1. Bi1 Hf1 K1 O6 Sr1 in F-43m: PBE formation enthalpy -2.22 eV/atom
2. Ag3Cu3GaSb (silver copper gallium antimonide) in R3m: LDA (remark: doubtful: it includes the strain energy of another functional's geometry) formation enthalpy 0.17 eV/atom